Within PBEsol on r2SCAN geometries, Se replacing Mo at the coherent twin interface with (112) twin plane in Mo (molybdenum) in #229 (remark: not checked against measurements) is found to have an E_seg at the site nearest the fault plane, negative for binding of -0.221 eV and a ΔE_seg (most favorable site near the fault, negative = segregation favored) of -0.427 eV.
Se replacing Cu at the coherent twin interface with (111) twin plane in Cu (copper) in #225 was studied in RPBE on r2SCAN geometries (remark: not checked against measurements), where its E_seg at the site nearest the fault plane, negative for binding equals -0.064 eV.
one tantalum atom incorporated on the cobalt sublattice of CoSi at 3.0 Å below the Co/Si-terminated (100) face was studied in BEEF-vdW on rescaled rev-vdW-DF2 geometries (remark: the same calculation in rev-vdW-DF2 missed its lab check on pure metals), where its segregation energy relative to the equivalent site 4.3 Å below the surface (negative if this site is favored) equals -0.50 eV.
Al substituting for Ga at an extrinsic stacking fault (ESF) on (111) in GaAs (gallium(III) arsenide) in #216 (charge 0) was studied in PBEsol on rescaled r2SCAN geometries (VASP) (remark: not checked against measurements), where its E_seg at the site nearest the fault plane, negative for binding equals -0.013 eV.
O replacing Si at the coherent twin interface with (111) twin plane in SiC (carborundum) in #216 (a rotation twin, charge 0) was studied in HSE06 on r2SCAN geometries (remark: not checked against measurements; the reference site may not be converged), where its E_seg at the site nearest the fault plane, negative for binding equals -0.003 eV.
Within PBEsol on r2SCAN geometries, Ru-site Sn at the energy barrier top for 1/3[-12-10] shear on (10-10) in Ru (ruthenium metal) in #194 (remark: not checked against measurements) is found to have an E_seg at the site nearest the fault plane, negative for binding of -0.754 eV and a ΔE_seg (most favorable site near the fault, negative = segregation favored) of -0.755 eV.
Substitutional Pb on the Si site at the I3 (T2) (0001) stacking fault in Si (elemental silicon) in #194 (charge 0) was studied in PBEsol on rescaled r2SCAN geometries (VASP) (remark: not checked against measurements), where its E_seg at the site nearest the fault plane, negative for binding equals 0.003 eV.
Within r2SCAN+rVV10 on rescaled rev-vdW-DF2 geometries, Al substituting for one Ni atom at a depth of 0.7 Å in Si-terminated NiSi2(111) (remark: the same calculation in rev-vdW-DF2 missed its lab check on pure metals; reference state: metastable, as a structure with a displaced host atom lies lower) is found to have a segregation energy relative to the equivalent site 3.8 Å below the surface (negative if this site is favored) of -1.29 eV.
Within HSE06 on r2SCAN geometries, interstitial He at the I2 stacking fault on (0001) in AlN in P63mc (charge 0) (remark: not checked against measurements) is found to have a minimum segregation energy over the fault sites (E_seg < 0 when bound) of 0.312 eV and a ΔE_seg (most favorable site near the fault, negative = segregation favored) of -0.006 eV.
N substituting for O at an IDB*-type inversion domain boundary on (10-10) in ZnO (zinc(II) oxide) in #186 (charge -1) was studied in r²SCAN (remark: not checked against measurements), where its E_seg at the site nearest the fault plane, negative for binding equals 0.128 eV and its ΔE_seg (most favorable site near the fault, negative = segregation favored) equals -0.049 eV.
Within PBEsol on rescaled r2SCAN geometries (VASP), calcium replacing silver at the intrinsic stacking fault on the (111) plane in Ag (elemental silver) in #225 (remark: not checked against measurements) is found to have an E_seg at the site nearest the fault plane, negative for binding of -0.032 eV.
Within HSE06 on r2SCAN geometries, zirconium on a gallium site at an I1-type (0001) stacking fault in GaN (gallium(III) nitride) in #186 (charge +1) (remark: not checked against measurements) is found to have a dopant segregation energy at the site closest to the fault plane, taken from the side of the polar fault with the lower dopant energy, negative values meaning segregation is favored of 0.030 eV and a minimum segregation energy over sites near the planar fault, for the side of the polar fault on which the defect has the lower energy, negative if bound to the fault of 0.003 eV.
Bi on Rh's site at the top of the slip by 1/6[11-2] on (111) in Rh in Fm-3m was studied in r²SCAN (remark: not checked against measurements), where its E_seg at the site nearest the fault plane, negative for binding equals -0.278 eV and its Δγ per 1% of sites (dilute random solution estimate) equals -16.4 mJ/m².
Within PBEsol on r2SCAN geometries, Pt-site Sc at the energy barrier top for 1/6[11-2] shear on (111) in Pt (platinum) in #225 (remark: not checked against measurements) is found to have an E_seg at the site nearest the fault plane, negative for binding of -0.076 eV and a ΔE_seg (most favorable site near the fault, negative = segregation favored) of -0.119 eV.
one copper atom incorporated in delta-phase Ni2Si at the silicon lattice site 0.6 Å below the (100) surface terminated by nickel (axes b < a < c) was studied in BEEF-vdW on rescaled rev-vdW-DF2 geometries (remark: the same calculation in rev-vdW-DF2 missed its lab check on pure metals), where its segregation energy relative to the equivalent site 3.5 Å below the surface (negative if this site is favored) equals 0.22 eV.
Within PBEsol on r2SCAN geometries, In_Si at the (110) stacking fault in WSi2 (tungsten silicide) in #139 (with a shift of 1/4[1-11]) (remark: not checked against measurements) is found to have an E_seg at the site nearest the fault plane, negative for binding of -0.081 eV.